trigonal V3Nb6O11 (P-3m1), double counting: following, bands: r2scan, kelvin: 600, wavelength: 633 by r²SCAN+DMFT at 600 K with no U on the anions => optical absorption coefficient α at λ = 633 nm (DMFT) 18.8 per μm